Simulation summary

Q: What does vdW-DF-cx give for a (110)-oriented ordered Ge0.5Si0.5O2 surface (C222_1) (10.0 Å film) (remark: doubtful: it includes the strain energy of another functional's geometry)?
A: The surface energy σ is 1.04 J/m^2.